Simulation summary

Ca2PdIn3 [Cm, No. 8], neutral missing Pd atom (v_Pd); r2SCAN; total magnetic moment difference (cell with one vacancy minus perfect cell): 0.00 Bohr magnetons